Calculated properties

GaAlTe2 (I4cm) was studied in r2SCAN+D4, where its magnetization M equals 0.0 Bohr magnetons per atom.
Within DFT (r2SCAN), LaMgNSe (P3m1) is found to have a static dielectric constant ε0 of 16.
Within DFT (r2SCAN), intermetallic Sr₂PdTl (Amm2) is found to have a magnetization M of 0.0 Bohr magnetons per atom.
Within r2SCAN+rVV10, BaCu2S2 (I4/mmm) is found to have a frequency of the lowest-lying optical mode of 77 1/cm, a maximum zone-center phonon frequency with LO-TO splitting of 303 1/cm and a vibrational frequency of copper moving in phase with its own copies of 106 1/cm.
Within DFT (r2SCAN), hafnium bismuth sulfide (Hf₂BiS) (P6̄m2) is found to have a calculated density of 12.04 g/cm³, a cohesive energy Ec of 5.27 eV per atom and a DOS at EF of 0.567 per eV per atom.
Within DFT (r2SCAN), BiAsO3 (P41) is found to have an average volume per atom of 15 Å^3/atom.
Within DFT (PBEsol), yttrium ruthenium phosphide (YRu₂P₂) (I4/mmm) is found to have a magnetization M of 0.0 Bohr magnetons per atom.
Within r2SCAN+rVV10, Cs2O2 (Immm) is found to have a ΔHf of -1.2 eV per atom. As measured, it has a formation enthalpy of -497.87 kJ/mol (298.15 K).
Within DFT (r2SCAN), AsPPd (Cc) is found to have an average volume per atom of 18 Å^3/atom.
Within DFT (r2SCAN), thorium phosphide (Th₇P₈) (Fm3̄m) is found to have a calculated density of 7.68 g/cm³, an E_hull (compound itself excluded from the hull) of 108 meV atom⁻¹, a cohesive energy Ec of 6.16 eV per atom and a DOS at EF of 0.35 per eV per atom.
Within DFT (r2SCAN), Na2LuScO4 (R-3m) is found to have a magnetization M of 0.0 Bohr magnetons per atom.
Within a calculation of effective masses (r2SCAN on HSE06's structure, without spin-orbit coupling), cesium calcium tantalum oxide (Cs₂CaTa₂O₇) (R3̄m) is found to have a hole effective mass in the lightest direction of 4.87 mₑ, an energy separation between the highest and second-highest valence bands at the VBM k-point of 0.22 eV, a minimum energy separation to the next conduction band for states near the CBM of 1.14 eV and a minimum splitting between the top two valence bands near the VBM of 0.04 eV.
Within r2SCAN+rVV10, PS₄SrTl (P2₁/m) is found to have a lowest zone-center optical phonon frequency of 29 1/cm, a maximum zone-center phonon frequency with LO-TO splitting of 592 1/cm and a lowest principal static relative permittivity of 7.52.
L12 La3In (Pm-3m) was studied in PBEsol, harmonic, where its PBEsol frequency of the lowest zone-center optical mode (imaginary given as negative) equals 44 1/cm, its ω_max(Γ) (PBEsol, no NAC) equals 105 1/cm, its lowest cell-doubling zone-boundary phonon frequency from PBEsol (imaginary frequencies given as negative) equals 30 1/cm, its largest imaginary phonon frequency from PBEsol (shown as negative, 0 if none) equals 0 1/cm, its highest phonon frequency calculated with PBEsol equals 108 1/cm and its PBEsol mean phonon frequency ⟨ω⟩ equals 70 1/cm.
Within HSE06+D3, CdGeTe2 (R-3m) is found to have an average volume per atom of 26 Å^3/atom.
As₂I₂Sb₂Se₅ (P2) was studied in r2SCAN+rVV10, where its ΔHf equals -0.2 eV per atom.